First-principles data

1. wurtzite AlN with Mg on 16.7% of the cation sites and Ti on 16.7% of the cation sites, (0001) film at -3% biaxial strain, one quasi-random Al32Mg8Ti8N48 cell, lowest unconstrained path found for polarization reversal in 48 formula units: HSE06 on r2SCAN+rVV10 geometries (remark: not checked against measurements) energy barrier for polarization reversal 79.2 meV per formula unit
2. gallium diffusion along the Σ5 (210)[001] symmetric tilt grain boundary in fcc copper: DFT (r2SCAN) (remark: this method missed its lab check) substitutional Ga energy relative to the most stable Ga site there 0.00 eV, E(Ga_Cu + V_Cu pair) − E(most stable Ga state there) 0.33 eV, E(Ga interstitial or interstitialcy) − E(most stable Ga state there) 0.28 eV
3. W substituting for Zn, with H added, near the a-Al2O3/a-InGaZn4O7 interface, a-InGaZn4O7 side of interface 1, d = 6.9 Å: hybrid DFT (HSE06) (remark: one site in one model; shallow levels aren't counted) thermodynamically stable charge state with E_F at the valence band maximum of amorphous InGaZn4O7 5 e, q(E_F = E_CBM), a-InGaZn4O7 4 e
4. Ni2Si [No. 62], structure type Co2Si, lattice parameters b < a < c, [001] tensile test under uniaxial stress conditions: RPBE (remark: not checked against measurements) ε_eng at peak tensile stress 20 %
5. reaction Co(acac)* + H* → Co* + Hacac* on Co/Si-terminated CoSi2(110), Hacac: acetylacetone (enol), acac: acetylacetonate: harmonic transition-state theory on RPBE//rev-vdW-DF2 (remark: the saddle is only one stage's, and another may be higher; DFT didn't follow the whole path) lg(k_f/s⁻¹) at 200 °C, site-normalised, unit coverages -1.5, lg(k_f/s⁻¹) at 300 °C, site-normalised, unit coverages 1.1, lg(k_f/s⁻¹) at 400 °C, site-normalised, unit coverages 2.9, common logarithm of the rate constant of the back reaction in s⁻¹ per site, at 300 °C and unit coverages 0.6
6. amorphous In-Zn oxide (In:Zn = 2:1), O atom (bonded to 2 In and 1 Zn; to 2 In and 2 Zn without the defect; 2.56 Å from the defect) at an O vacancy (charge +2; the missing O was bonded to 4 In and 1 Zn; nearest metals Zn at 2.3 Å, In at 2.4 Å, In at 2.4 Å, In at 2.5 Å and In at 2.8 Å): DFT (r2SCAN) (remark: such values missed their lab check; a learned potential made the glass; includes a lasting rearrangement of the glass) C_Q (e²qQ/h) of ¹⁷O 5.61 MHz, η_Q 0.70
7. bare W(110) surface, band of the rock of CH3 bonded to Si and W (mixed with the rock of CH3 bonded to Si; the higher in wavenumber of 2 such; one mode per cell) at the reacting site after the step SiMe3(NMe2) → SiMe3* + NMe2*, cell covering 1.1 square nanometres: r2SCAN+rVV10 (remark: such values missed their lab check in r2SCAN+rVV10; the product may have lower forms) band position (harmonic approximation) 845 cm-1, harmonic wavenumber with deuterium substituted for hydrogen 682 cm-1
8. ferroelectric orthorhombic HfO2, Sc dopant on a Hf site complexed with a C dopant on an O site, charge +3, at a 3-fold site of O, C1 symmetry, local vibrational mode: the 3rd highest of 3: RPBE at r2SCAN's lattice (remark: its lab check passed, but had no case like this; may lie within the host's longitudinal optical band) harmonic wavenumber ν̃ 799 cm-1